Calculations on RhIn2 [Fm-3m] with LDA yield a wavenumber of the lowest-lying optical phonon at the Brillouin zone centre (negative if imaginary) of 148.4 1/cm.
With TASK, we obtain for the (110) face of RbIn4I5 [I4/m] (7.7 Å film) an ionization potential of 5.56 eV.
With BLYP, we obtain for a neutral silicon-on-carbon antisite in SnSi4CGe4 [I-4m2] (50-atom cell, from the pure elements) (remark: doubtful: it includes the strain energy of another functional's geometry) an E_f of -1.56 eV.
With HSE06, we obtain for MgTiZn [P4/nmm] an average DOS within approximately ±0.4 eV of the Fermi level of 0.516 states/eV per atom.
With SOGGA, we obtain for a neutral arsenic-on-copper antisite (5-fold site) in Ba2AgCu3As4 [P-4m2] (30-atom cell, from the pure elements) (remark: doubtful: it includes the strain energy of another functional's geometry) an E_f of 0.51 eV.
With PET-OMAD-S (machine-learned potential), we obtain for the (10-10) face of Sr3AuIn3Ge2 [P-62m] (13.0 Å film) a surface formation energy of 0.72 J/m².
With HSE06+D3(BJ), we obtain for a neutral molybdenum vacancy defect (site 1 of 3) in WMo3S2Te6 [Pm] (24-atom cell, from the pure elements) (remark: doubtful: it includes the strain energy of another functional's geometry) an E_f of 3.01 eV.
With r2SCAN, we obtain for Ni4Si [I4/m] a V/N of 10.4 A^3/atom.